DFT results

compound; space group; system; functional; remark; result; measured
GeSi3; P-4m2; +3.6% biaxial strain in the (100) plane; DFT (PBE); -; "E(ε) − E(0) 30.61 meV atom⁻¹; mean biaxial stress (tension positive) 6.082 GPa"; -
Mo2SSeTe2; P3m1; -1% biaxial strain in the (0001) plane; DFT-LDA; -; "E(ε) − E(0) 2.961 meV atom⁻¹; mean biaxial stress (tension positive) -2.245 GPa"; -
AgIn2; R3m; -; DFT-LDA; -; electronic DOS in a window of about ±0.2 eV centered on the Fermi energy 0.360 states/eV per atom; -
zinc-blende SnGe; -; -; r2SCAN meta-GGA; -; "Hill-averaged shear modulus GH 36.03 GPa; aggregate Young's modulus Y (VRH) 88.88 GPa; elastic constant C11 89.94 GPa; elastic constant C12 38.42 GPa; elastic constant C44 45.10 GPa; ν (Hill average) 0.234"; -
Ag2Hf2O5; P4/mmm; -; DFT (PBE); -; "mass density 8.175 g/cc; mean NN distance 2.180 Å; lattice parameter a 3.997 Å; c 8.300 Å; mean radius of the first coordination shell around the silver site 3.043 Å"; -
MoGeSi; I4mm; -; rSCAN; -; electronic DOS in a window of about ±0.2 eV centered on the Fermi energy 0.097 states/eV per atom; -
SnPbZr2O6; Pmm2; +0.75% uniaxial strain along [010]; DFT (PBE); -; "lattice parameter a 4.127 Å; unit-cell edge length b 8.367 Å; c 4.324 Å; mass density 6.721 g/cc; mean NN distance 2.134 Å; min. Zr–1NN distance 1.967 Å"; -
InGaN2; R-3m; at 4 GPa; MACE-MPA-0 (machine-learned potential); -; volume 11.1 Å³ per atom; -
GaAlN2; P3m1; -; GW (G₀W₀@PBE); -; calculated band gap 4.10 eV; -
CuPt; P4/mmm; -; DFT (PBEsol); doubtful: it includes the strain energy of another functional's geometry; ΔE relative to the CuPt-type structure 38.11 meV atom⁻¹; -
Ti4Ge3C; P-43m; -; DFT (PBEsol); -; volume 20.2 Å³ per atom; -
InAu2PbSn2; R3m; -; r2SCAN meta-GGA; -; E_f -0.12 eV/atom; -
Ag2PdPbO4; I-4m2; -; AM05; -; E_f -0.43 eV/atom; -
TaNbN2; P-6m2; +2.4% biaxial strain in the (10-10) plane; WC; -; "electronic DOS in a window of about ±0.2 eV centered on the Fermi energy 0.185 states/eV per atom; average vF 4.172 10⁵ m/s"; -
Ti3Nb3Ga2; Pmm2; -; DFT (PBE); doubtful: it includes the strain energy of another functional's geometry; E_f -0.24 eV/atom; -
Sc3GaN4; C2/m; -; r2SCAN meta-GGA; -; average Ga-site bond length (6 nearest neighbors) 2.203 Å; -
wurtzite indium nitride; -; -; r2SCAN0; -; calculated band gap 1.59 eV; band gap 0.7 eV (300 K, direct)
YTaFe4; P-6m2; spins ferromagnetic; r2SCAN meta-GGA; doubtful: it includes the strain energy of another functional's geometry; E_f 0.04 eV/atom; -
IrRh2Al3; C2/m; -; DFT-LDA; doubtful: the average over energy may be far from the value at the Fermi level itself, and can even change the other way; electronic DOS in a window of about ±0.4 eV centered on the Fermi energy 0.289 states/eV per atom; -
B2 MgAu; -; +3% biaxial strain in the (111) plane; DFT (PBE); -; lowest optical phonon frequency at Γ (imaginary shown as negative) 153.1 cm⁻¹; -
Ta3Ge4Si2; C2; -; r2SCAN meta-GGA; -; "lattice parameter a 8.504 Å; unit-cell edge length b 4.910 Å; c 6.680 Å; mass density 10.59 g/cc; mean NN distance 2.605 Å; β (conventional cell) 90.16 degrees"; -
cadmium fluoride; -; nanosheet; RPBE; -; conduction-band effective mass 0.59 m0; -
Mg2GaVP4; I-4; -; DFT (PBEsol); without LO-TO splitting; ω_max(Γ) 420 cm⁻¹; -
GaAlB2N4; Cm; +2.4% biaxial strain in the (001) plane; HSE06@PBE; -; calculated min. direct gap 5.342 eV; -